Ra2TeH2 in #139 by TASK (remark: doubtful) → direction-averaged hole mass m_h (harmonic mean) 1.685 m0
In4GaP4As in Imm2, (010) surface, 6.2 Å film by HSE06 (remark: doubtful: it includes the strain energy of another functional's geometry) → surface energy σ 0.7 J/m^2
Co2IrNi3W2 in #6 by GGA-PBEsol → ρ_calc 14.84 g/cm^3, ⟨d_NN⟩ 2.509 Å, a 5.121 Å, length of lattice vector b 4.167 Å, cell parameter along the c axis 5.146 Å, conventional unit cell angle β 119.5 °
GaSb, thin film exposing the (100) face, ca. 14 Å thick by GGA-PBEsol → mean density of states in a window of roughly ±0.2 eV centred on E_F 0.436 states/eV per atom